Simulation summary

Crystal & System & Functional & Remark & Reaction enthalpy at 298 K [eV] \\
\hline
the reaction Mo((CH3)3CN)2(N(CH3)2)2(g) + Si2H6(g) → MoSi2(s) + 2 (CH3)3CNH2(g) + 2 CH3NCH2(g) + 2 H2(g) & - & ωB97M-V with measured sublimation enthalpies and rev-vdW-DF2's formation energy of the solid & this method missed its lab check & -2.69 \\
WO2Cl2(g) + 2 NH3(g) → W(s) + N2(g) + 2 HCl(g) + 2 H2O(g) & - & CCSD(T) with measured sublimation enthalpies & - & 1.40 \\
reaction Sc(Me-amd)3(g) + 1/2 Si2H6(g) → ScSi(s) + 3 C2H4(g) + 6 HCN(g) + 6 H2(g) & Me-amd: N,N'-dimethylacetamidinate & ωB97M-V with measured sublimation enthalpies and rev-vdW-DF2's formation energy of the solid & this method missed its lab check & 12.16 \\
reaction Pt(CH3)2(cod)(g) + 1/2 CH3OH(g) → Pt(s) + 5 C2H2(g) + 1/2 CO(g) + 5 H2(g) & cod: 1,5-cyclooctadiene & ωB97M(2) with measured sublimation enthalpies & the same calculation in ωB97M-V missed its lab check & 11.54 \\
reaction 5 TiF4(g) + 112/9 SiCl4(g) + 16 H2(g) → Ti5Si3(s) + 80/9 SiCl2F2(g) + 5/9 SiF4(g) + 32 HCl(g) & - & CCSD(T) with measured sublimation enthalpies and rev-vdW-DF2's formation energy of the solid & - & 16.25 \\
reaction 2 Ti(N(CH3)2)2Cl2(g) + 4 SiH2I2(g) → TiSi2(s) + TiCl4(g) + 2 SiI4(g) + 4 CH3NCH2(g) + 6 H2(g) & - & ωB97M-V with measured sublimation enthalpies and rev-vdW-DF2's formation energy of the solid & this method missed its lab check & 4.48 \\
reaction Ni(CH2CHCH2)Cp(g) → Ni(s) + CpH(g) + 1/3 CH3CHCH2(g) + C2H2(g) & - & CCSD(T) with measured sublimation enthalpies & - & 1.77 \\
reaction MoO2(acac)2(g) + Al(CH3)3(g) → Mo(s) + Al(acac)(CH3)2(g) + 1/2 CH3C(O)CHCCH2(g) + 7/2 HCHO(g) & acac: acetylacetonate & ωB97M-V with measured sublimation enthalpies & this method missed its lab check & 2.30 \\